Calculated properties

Within PET-OMat-S (machine-learned potential), BaAu₂(110) in No. 141 (6.3 Å film) is found to have a surface energy γ of 0.38 J/m2.
Fe substituting for Co (next to 11 Co and 1 Si) in Co8Si in I4/mmm (1 in 24) was studied in PBEsol, where its substitutional energy equals 0.02 eV.
A neutral Mo vacancy in TaW5Mo2 in I4/mmm (32-atom cell) was studied in PBEsol, where its mean density of states in a window of roughly ±0.4 eV centred on EF equals 0.509 states/eV per atom.
ScZrPSe(11-20) in No. 160 (7.3 Å film) was studied in r²SCAN, where its average nearest-neighbor distance ⟨dNN⟩ equals 2.539 Å, its geometric slab thickness excluding atomic radii equals 5.939 Å and its separation of the closest pair of atoms equals 2.445 Å.
Within HSE06, Ca₂PdPtO₆ in No. 149 is found to have a mixing enthalpy with respect to P6322 CaPdO₃ and P6322 CaPtO₃ of -1.617 meV per atom.
Within SevenNet-0 (machine-learned potential), MgHfO3 in R-3 is found to have a C44 of 65.45 GPa, a highest Γ-point phonon frequency of the simulation cell of 626.2 cm-1, a Poisson's ratio (Voigt–Reuss–Hill average) of 0.297, a speed of sound (longitudinal, polycrystalline) of 5.774 km/s, a transverse sound velocity vt of the polycrystalline aggregate of 3.102 km/s and a Debye characteristic temperature from elastic data of 454.1 K.
Within MACE-MPA-0 (machine-learned potential), neutral Mg on the Cd site (Mg_Cd) (site 1 of 3) in MgCd₆ZnS₈ in No. 111 (32-atom cell, from the pure elements) is found to have an energy of formation of -1.51 eV.
A (100) slab of CeS₂ (cerium disulfide) in No. 129 (4.0 Å film) was studied in HSE06 (remark: doubtful: this k-mesh is coarse for a metal), where its electron affinity equals 5.18 eV.
A neutral vacant Al site (Va_Al) (12-fold site) in LuFe₄Al₈ in No. 139 (26-atom cell) was studied in vdW-DF2, where its mean density of states in a window of roughly ±0.4 eV centred on EF equals 0.661 states/eV per atom, its electron spin polarization in an energy window around EF equals -17.09 %, its total spin moment per cell equals 9.412 Bohr magnetons and its largest on-site spin moment equals 1.313 Bohr magnetons.
A neutral vacant Zr site (Va_Zr) (site 2 of 2) in Zr₂TiGeO₈ in No. 35 (24-atom cell) was studied in PBEsol+SOC, where its total spin moment per cell equals 4 Bohr magnetons, its largest on-site spin moment equals 0.895 Bohr magnetons and its magnitude of the largest atomic orbital magnetic moment equals 0.002 Bohr magnetons.
Within LDA, Zr₄Co in No. 72 (remark: doubtful: it includes the strain energy of another functional's geometry) is found to have an E_form of -0.10 eV per atom.
Within r²SCAN, Co₂AuCu₃Sn₆(11-20) in No. 149 (3.5 Å film) is found to have an average nearest-neighbor distance ⟨dNN⟩ of 2.552 Å, a geometric slab thickness excluding atomic radii of 3.482 Å and a separation of the closest pair of atoms of 2.492 Å.